the reaction SiF2I2* → SiFI2* + F* on Si/Ti-terminated Ti5Si3(0001) | harmonic transition-state theory on optB88-vdW//rev-vdW-DF2 (remark: the same calculation in rev-vdW-DF2 missed its lab check on barriers; the program warned about an electronic state; the barrier may be too low, as DFT didn't follow the whole path; it probably has a faster way to split) | log10 of the backward rate constant in s⁻¹ (300 °C, per site at unit coverages): -2.4 | log10 of the reaction probability per collision from the gas (300 °C): 0.0